First-principles data

the reaction H2O* → OH* + H* on Ru(0001) precovered with 1.9 (Cp) per nm², 1.59 nm² cell | harmonic transition-state theory on r²SCAN+rVV10//rev-vdW-DF2 (remark: the same calculation in rev-vdW-DF2 missed its lab check on clean surfaces' barriers; any barrier to entering the layer is left out) | common logarithm of the reaction probability per surface collision from the gas phase at 300 °C, layer blocking not included: -1.9
SiO2(101) (α-cristobalite, 4.9 single silanols/nm²), band of the O-H stretch of weakly hydrogen-bonded OH bonded to Si (the higher in wavenumber of 2 such; one mode per cell) at the reacting site before the step In-O-H* + HfCl4 → In-O-HfCl3* + HCl (earlier: InMe3 binds at O-H and loses Me as CH4, then H2O replaces the grafted group's Me with OH, releasing CH4 (twice)), 1.6 nm² cell | rev-vdW-DF2 | ⟨d⟩ of the stretching bonds: 0.976 Å